Mg2SrBaO8 [C2, no. 5], 1/1 superlattice by DFT (LDA) -> hole conductivity effective mass (directional harmonic mean) 2.071 m_e
AlGaN2 [P3m1], 3 + 3 superlattice by DFT (r2SCAN) -> hole conductivity effective mass (directional harmonic mean) 0.694 m_e, polycrystalline shear modulus in the Voigt-Reuss-Hill approximation 122.4 GPa, Hill-averaged Young's modulus 306.3 GPa, ν (Hill average) 0.251, Vickers hardness predicted by an empirical model 18.49 GPa, polycrystalline longitudinal sound velocity 8.808 km/s
HgMgCd4Se4Te2 [Pmm2, no. 25], 1/1 superlattice by MS2 -> hole conductivity effective mass (directional harmonic mean) 0.259 m_e
CuCa2LiO4 [P4/mmm, no. 123] by DFT (r2SCAN) -> hole conductivity effective mass (directional harmonic mean) 0.947 m_e
MgCaGeSiN4 [P1, no. 1], 2/2 superlattice by hybrid DFT (HSE06) -> hole conductivity effective mass (directional harmonic mean) 1.394 m_e
bismuth niobate [P2/c, no. 13] by mTASK -> hole conductivity effective mass (directional harmonic mean) 0.879 m_e